First-principles data

Calculations on the reaction O-[C3H9Si]* + AlCl3 → O-AlCl2* + [C3H9Si]Cl at a full inhibitor layer of (dimethylamino)trimethylsilane (bound by SiMe3(NMe2) + H* → SiC3H9* + C2H7N; 0.7 per nm²) on methylated amorphous SiO2 with 2.8 Si-CH3/nm² and 1.4 OH/nm² (model of SiOCH) (simulation cell cross-section 1.45 nm²) with r²SCAN+rVV10 (remark: one patch of a glass that a learned potential made; the slab may have a lower form) yield a q_Bader of the reacting O atom at the transition state of -1.67 e, a q_Bader of the reacting Si atom at the transition state of 2.85 e, a q_Bader of the reacting Al atom at the transition state of 2.50 e and a q_Bader of the reacting Cl atom at the transition state of -0.78 e.